Calculated properties

We ran r²SCAN on Y2FeZnC [P4/mmm] (under uniaxial strain of +2.4% in the [110] direction) and found that its density of states within about 0.2 eV of the Fermi level is 0.409 states/eV per atom, its energy relative to the unstrained cell is 3.637 meV/atom and its uniaxial stress, positive in tension is 2.734 GPa.
When InSnS3 [P-31m] is calculated with DD-RSH-CAM, the computed band gap is 1.17 eV.
We ran B3PW91 on CdGeP2 chalcopyrite and found that its computed band gap is 1.97 eV. In the lab, it shows a band gap of 1.72 eV (chalcopyrite).
When BeZn2S2Se [I-4m2] is calculated with GGA-PBEsol (remark: without LO-TO splitting), the highest zone-center phonon is 544 cm⁻¹.